PET-OMAD-S (machine-learned potential) run on LuNi₃Si₂ (space group P6/mmm), (0001) in-plane biaxial strain of +1.5%, no out-of-plane cell relaxation finished: ΔE vs. the undeformed cell = 5.828 meV/atom, avg. in-plane stress (+ = tension) = 4.531 GPa
GGA-PBEsol run on NbCu₂ (space group Fd-3m) finished: density of electronic states g(E) within roughly 0.2 eV on either side of the Fermi level = 1.289 states/eV per atom, near-E_F spin polarization = -17.27 %, shear modulus (VRH average) = 67.98 GPa, VRH-averaged elastic modulus E = 181.4 GPa, elastic stiffness coefficient c11 = 276.3 GPa, elastic stiffness coefficient c12 = 135.1 GPa
PET-MAD-S 1.6+D3(BJ) (machine-learned potential) run on W₄S₃Se₅ (space group Pm), +1.6% isotropic strain within the (001) plane finished: ΔE vs. the undeformed cell = 8.211 meV/atom, avg. in-plane stress (+ = tension) = 4.091 GPa
HSE06 run on U4Te3O4 (space group I4/mmm), +4.5% uniaxial strain along [001], other dimensions held (remark: doubtful) finished: density of electronic states g(E) within roughly 0.4 eV on either side of the Fermi level = 0.465 states/eV per atom, near-E_F spin polarization = 98.85 %
SevenNet-l3i5 (machine-learned potential) run on Lu₂O (space group P-3m1) finished: lowest zone-center optical phonon frequency (negative if imaginary) = 62.37 cm⁻¹
GGA-PBEsol run on SrCoPdO6 (space group P-31m), +2% uniaxial strain along [0001] (remark: doubtful) finished: cell volume per atom = 13.0 Å^3/atom
HSE06 run on La₂C₂As₄ClF (space group Pm) finished: mean first-shell distance at the As site = 1.755 angstrom
PBE0 run on LiAgAl₂Sn₂Se₈ (space group Imm2) finished: computed smallest direct gap = 1.611 eV
PET-OMat-S (machine-learned potential) run on Rb2K2HgP2 (space group R-3m) finished: shear modulus (VRH average) = 7.22 GPa, VRH-averaged elastic modulus E = 18.63 GPa, elastic stiffness coefficient c11 = 25.28 GPa, elastic stiffness coefficient c12 = 10.05 GPa, elastic stiffness coefficient c13 = 6.55 GPa, elastic stiffness coefficient c33 = 36.44 GPa
Tersoff (force field) run on Si₃Ge₇ (space group I-4m2), +2.4% axial strain in the [100] direction finished: cell volume per atom = 22.1 Å^3/atom
BEEF-vdW run on N-Nb₂O₅, -2.4% isotropic strain within the (001) plane finished: effective mass of electrons = 0.81 mₑ; vs experimental value: unstrained Nb2O5 (phase not stated): electron mass 3 m_e (density-of-states)
GGA-PBEsol run on Co₃Sn₂ (space group P4/mmm) finished: cell volume per atom = 14.0 Å^3/atom
GGA-PBEsol run on Lu₂Sc₃Ga₂N₇ (space group I4mm) finished: enthalpy of formation = -1.42 eV atom⁻¹
rMS-RPBEl run on ZnAuSb (space group P6₃mc), -1.5% isotropic strain within the (0001) plane finished: computed band gap E_g = 0.00 eV
CHGNet 0.3.0 (machine-learned potential) run on Sb₂RuFeO₆ (space group Cm), -3% axial strain in the [100] direction (remark: doubtful: it relaxed to a cell whose proportions differ from the given one's by over 8%) finished: cell volume per atom = 14.4 Å^3/atom
GGA-PBEsol run on Ru₅CoNi₂ (space group I4/mmm), under 16 GPa finished: density of electronic states g(E) within roughly 0.2 eV on either side of the Fermi level = 1.080 states/eV per atom, near-E_F spin polarization = -4.80 %, highest spin magnetic moment among all atomic sites = 1.148 Bohr magnetons